DFT results

Q: What does r²SCAN give for an O atom (bonded to 3 In and 1 Zn; 3.89 Å from the defect) at an O vacancy (charge +2; the missing O was bonded to 1 In, 1 Ga and 1 Zn; nearest metals In at 2.6 Å, Zn at 2.9 Å and Zn at 3.4 Å) in amorphous InGaZnO4 of low density (5.24 g/cm³) (remark: such values missed their lab check; a learned potential made the glass; includes a lasting rearrangement of the glass)?
A: The quadrupole coupling C_Q of ¹⁷O is 4.31 MHz and the field-gradient asymmetry η is 0.63.